| crystal | case | method | remark | result |
|---|---|---|---|---|
| (CH$_{3}$)$_{3}$CNH$_{2}$* → CH$_{3}$C(CH$_{2}$)(CH$_{3}$)NH$_{2}$* + H* on Ru(0001) with 3.1 Me-amd per nm² | 1.59 nm² cell, Me-amd: N,N'-dimethylacetamidinate | harmonic transition-state theory on RPBE//rev-vdW-DF2 | may be too fast, as any rise to the separated fragments isn't counted | log10 of the reactive uptake coefficient at 300 °C, excluding site blocking by the layer -35.7 |
| *MoO$_{2}$I$_{2}$ → *MoOI$_{2}$ + *O on Mo(321) predosed with iodine to 5.4 atoms nm⁻² | 1.11 nm² cell | harmonic transition-state theory on RPBE//rev-vdW-DF2 | the barrier may be far too high, as the path may not begin at the reactant's lowest pose; may be too fast, as any rise to the separated fragments isn't counted | log10 of the reactive uptake coefficient at 300 °C, excluding site blocking by the layer -3.4 |
| the reaction SiH3Cl* → SiH3* + Cl* on Si-terminated tetragonal WSi2(112) precovered with 16.9 F per nm² | 1.24 nm² cell | harmonic transition-state theory on optB88-vdW//rev-vdW-DF2 | the same calculation in rev-vdW-DF2 missed its lab check on clean surfaces' barriers; the layer has a lower arrangement that the search missed; the surface itself rearranges; the layer rearranges into a higher form than its reference, and a lower one may exist; may include a further rebuilding of the surface | log10 of the reactive uptake coefficient at 300 °C, excluding site blocking by the layer -36.3 |
| the reaction Cu(dmap)2* → Cu(CH3N(CH3)CH2C(CH3)O)(dmap)* + H* on Al-terminated θ-CuAl2(001) precovered with 16.4 H per nm² | 1.83 nm² cell, dmap: 1-dimethylamino-2-propoxide | harmonic transition-state theory on RPBE//rev-vdW-DF2 | the saddle has no imaginary mode on a rigid slab; the surface itself rearranges; the layer rearranges into a higher form than its reference, and a lower one may exist; may include a further rebuilding of the surface; may be too fast, as any rise to the separated fragments isn't counted | log10 of the reactive uptake coefficient at 300 °C, excluding site blocking by the layer -20.2 |
| SiHCl$_{3}$* → SiHCl$_{2}$* + Cl* over Si-terminated TaSi$_{2}$(10$\bar{1}$2) in the presence of 7.9 CH$_{3}$ per nm² | 1.53 nm² cell | harmonic transition-state theory on optB88-vdW//rev-vdW-DF2 | the same calculation in rev-vdW-DF2 missed its lab check on clean surfaces' barriers; the layer has a lower arrangement that the search missed; the barrier may be too high, as the path starts above the reactants' lowest state; the surface itself rearranges; the layer rearranges into a higher form than its reference, and a lower one may exist; the barrier may be too low, as DFT didn't follow the whole path | log10 of the reactive uptake coefficient at 300 °C, excluding site blocking by the layer -14.5 |
| H$_{2}$O$_{2}$* → OOH* + H* on acac-precovered Ir(111) (3.1 acac/nm²) | 1.61 nm² cell, acac: acetylacetonate | harmonic transition-state theory on RPBE//rev-vdW-DF2 | the layer has a lower arrangement that the search missed; the search may have missed a lower arrangement of the layer; any barrier to entering the layer is left out | log10 of the reactive uptake coefficient at 300 °C, excluding site blocking by the layer -13.6 |
| the reaction Al(EtCp)Cl2* → Al(EtCp)Cl* + Cl* on Al/Ru-terminated RuAl(110) | - | harmonic transition-state theory on rev-vdW-DF2 | this method missed its lab check on barriers | log₁₀ of the surface reaction probability per collision from the gas phase at 300 °C 0.0 |
| reaction Rh(EtCp)(chd)* → Rh(cyclo[CH2CHCHCHCHCH])(EtCp)* + H* on Rh(211) precovered with 7.3 CO per nm² | 1.78 nm² cell, chd: 1,3-cyclohexadiene | harmonic transition-state theory on RPBE//rev-vdW-DF2 | the barrier may be far too high, as the path may not begin at the reactant's lowest pose; the barrier may be too low, as DFT didn't follow the whole path; may be too fast, as any rise to the separated fragments isn't counted | log10 of the reactive uptake coefficient at 300 °C, excluding site blocking by the layer -32.3 |
| the reaction SiCl4* → SiCl3* + Cl* on Si-terminated PtSi(011) (axes b < a < c) precovered with 10.1 Pt per nm² | 1.58 nm² cell | harmonic transition-state theory on RPBE//rev-vdW-DF2 | - | log₁₀ of the surface reaction probability per collision from the gas phase at 300 °C -10.2 |
| the reaction MoI4* → MoI3* + I* on Si-terminated tetragonal MoSi2(112) precovered with 7.3 H per nm² | 1.24 nm² cell | harmonic transition-state theory on rev-vdW-DF2 | this method missed its lab check on clean surfaces' barriers; the surface itself rearranges; the layer rearranges into a higher form than its reference, and a lower one may exist; may be too fast, as any rise to the separated fragments isn't counted | log10 of the reactive uptake coefficient at 300 °C, excluding site blocking by the layer 0.0 |
| the reaction SiH3N(CH3)2* → SiH2N(CH3)2* + H* on Co/Si-terminated CoSi(100) precovered with 8.5 Cl per nm² | 1.17 nm² cell | harmonic transition-state theory on r2SCAN+rVV10//rev-vdW-DF2 | the same calculation in rev-vdW-DF2 missed its lab check on clean surfaces' barriers; the surface itself rearranges; the energy of spin polarization is rev-vdW-DF2's; the layer rearranges into a higher form than its reference, and a lower one may exist; any barrier to entering the layer is left out; the slab's lower magnetic state isn't used; may be too fast, as any rise to the separated fragments isn't counted | log10 of the reactive uptake coefficient at 300 °C, excluding site blocking by the layer -7.0 |
| SiH$_{2}$Cl$_{2}$(ads) → SiHCl$_{2}$(ads) + H(ads) over O-precovered (12.3 per nm²) Ru/Si-terminated RuSi(110) of the CsCl type | 0.97 nm² cell | harmonic transition-state theory on RPBE//rev-vdW-DF2 | the layer has a lower arrangement that the search missed; the surface itself rearranges; the search may have missed a lower arrangement of the layer; may include a further rebuilding of the surface; any barrier to entering the layer is left out; no saddle, and the path may rise further | log10 of the reactive uptake coefficient at 300 °C, excluding site blocking by the layer -13.9 |